crystal, symmetry, case, method, remark, result
K3Nb2BiO9, P-3m1, "neutral K vacancy (site 2 of 2), 30-atom cell", r²SCAN, "doubtful: the moment doesn't fit the electron count, so bands are partly filled on this k-mesh", total magnetic moment per cell 0.505 μB; highest spin magnetic moment among all atomic sites 0.084 μB
manganese(II) selenide, No. 38, "As-for-Se substitution (As_Se) (5-fold site), site fraction 1/12", DFT-LDA, "doubtful: the moment doesn't fit the electron count, so bands are partly filled on this k-mesh", total magnetic moment per cell 0.677 μB; highest spin magnetic moment among all atomic sites 4.390 μB
BaV2O6, C2/m, "neutral V vacancy, 27-atom cell", GGA-PBEsol, -, total magnetic moment per cell 1 μB; highest spin magnetic moment among all atomic sites 0.627 μB
Cd4MnSe4Te, I-4, "neutral Se vacancy, 30-atom cell", r²SCAN, -, total magnetic moment per cell 15 μB; highest spin magnetic moment among all atomic sites 4.482 μB
Mg3O6Sn2Zn, No. 6, "N-for-O substitution (N_O) (next to 1 Mg and 3 Sn), site fraction 1/24", r²SCAN+D3(BJ), -, total magnetic moment per cell 1 μB; highest spin magnetic moment among all atomic sites 0.321 μB
Al2NbO8Ta, No. 8, "neutral vacancy on the Al sublattice (V_Al) (site 1 of 2), supercell size: 36 atoms", r²SCAN, -, total magnetic moment per cell 3 μB; highest spin magnetic moment among all atomic sites 0.666 μB
Ba2SrHf2O7, I4/mmm, "neutral Sr-on-Hf antisite, 24-atom cell", GGA-PBEsol, -, total magnetic moment per cell 2 μB; highest spin magnetic moment among all atomic sites 0.295 μB
Hf2S2Se4Zr, No. 164, "Ta-for-Zr substitution (Ta_Zr), site fraction 1/4", HSE06+D3(BJ), doubtful, total magnetic moment per cell 0.500 μB; highest spin magnetic moment among all atomic sites 0.143 μB
Ag2Cr3TaS8, P2/m, "neutral S vacancy (next to 2 Ag and 3 Cr), 28-atom cell", SOGGA, not the ground state, total magnetic moment per cell 18 μB; highest spin magnetic moment among all atomic sites 2.884 μB
Al3As6In4Sb, No. 8, "neutral vacancy on the As sublattice (V_As) (site 3 of 6), supercell size: 42 atoms", r²SCAN, "doubtful: the moment doesn't fit the electron count, so bands are partly filled on this k-mesh", total magnetic moment per cell 0.875 μB; highest spin magnetic moment among all atomic sites 0.096 μB
zinc-blende CdSe, F-43m, "In substituting for Cd, 1 in 16", MS2, "doubtful: the moment doesn't fit the electron count, so bands are partly filled on this k-mesh", total magnetic moment per cell 0.750 μB; highest spin magnetic moment among all atomic sites 0.172 μB
In5Ga3Se8, P3m1, "Zn substituting for In (site 5 of 5), 1 in 15", SOGGA11, doubtful, total magnetic moment per cell 0.002 μB; highest spin magnetic moment among all atomic sites 0.000 μB
Ba4O6Pt, No. 167, "Nb-for-Pt substitution (Nb_Pt), site fraction 1/4", GGA-PBEsol, -, total magnetic moment per cell 0.997 μB; highest spin magnetic moment among all atomic sites 0.163 μB
cadmium indate, No. 141, "vanadium-for-In substitution, site fraction 1/8", r²SCAN, "doubtful: the moment doesn't fit the electron count, so bands are partly filled on this k-mesh", total magnetic moment per cell 1.889 μB; highest spin magnetic moment among all atomic sites 1.571 μB
BiFeO4, No. 109, "neutral vacancy on the O sublattice (V_O) (2-fold site), supercell size: 36 atoms", HSEsol, "doubtful: the cells may be in different spin or electronic states, so their differences needn't come from the stated change", total magnetic moment per cell 20.07 μB; highest spin magnetic moment among all atomic sites 3.899 μB
FeNaO8Se2, No. 12, "H-for-O substitution (H_O) (site 3 of 3), site fraction 1/24", GGA-PBEsol, -, total magnetic moment per cell 14 μB; highest spin magnetic moment among all atomic sites 3.752 μB
NiRh7, No. 225, "neutral vacancy on the Rh sublattice (V_Rh) (next to 2 Ni and 10 Rh), supercell size: 32 atoms", HSE, doubtful, total magnetic moment per cell 9.048 μB
silicon dioxide, No. 122, "Au-for-Si substitution (Au_Si), site fraction 1/16", r²SCAN, -, total magnetic moment per cell 1 μB; highest spin magnetic moment among all atomic sites 0.225 μB
HfPtSe6Zr, No. 8, "Cr-for-Pt substitution (Cr_Pt), 16.7% Cr-doped", r²SCAN, "doubtful: the moment doesn't fit the electron count, so bands are partly filled on this k-mesh", total magnetic moment per cell 2.92 μB; highest spin magnetic moment among all atomic sites 2.939 μB
In2GaSe3, C2/m, "neutral Ga vacancy, 36-atom cell", r²SCAN+D3(BJ), -, total magnetic moment per cell 1 μB; highest spin magnetic moment among all atomic sites 0.460 μB
Ge2N2O, Cm, "W substituting for Ge, 1 in 12", BLYP, -, total magnetic moment per cell 1.992 μB; highest spin magnetic moment among all atomic sites 1.316 μB
Al2Na2SSe3, No. 5, "Sn-for-Al substitution (Sn_Al), site fraction 1/8", DFT-LDA, doubtful, total magnetic moment per cell 0.335 μB; highest spin magnetic moment among all atomic sites 0.070 μB
ordered GaP0.625As0.375, No. 156, "Ge-for-Ga substitution (Ge_Ga) (site 2 of 8), site fraction 1/24", OFR2, doubtful, total magnetic moment per cell 0.250 μB; highest spin magnetic moment among all atomic sites 0.039 μB
Be2Hg2STe3, Pmm2, "V substituting for Be (next to 4 Te), 1 in 8", r²SCAN+rVV10, -, total magnetic moment per cell 2.995 μB; highest spin magnetic moment among all atomic sites 2.582 μB